## vertical heterostructure of one HfSe₂ monolayer on one polar α-In₂Se₃-type Ga₂Se₃ monolayer, 1×1 on 1×1 cells, the polar layer strained to fit
r2SCAN+rVV10 results
remark: not checked against measurements
biaxial strain of the α-In2Se3-type Ga2Se3 layer: -0.74 %
equi-biaxial in-plane strain ε_∥ in HfSe₂: 0.00 %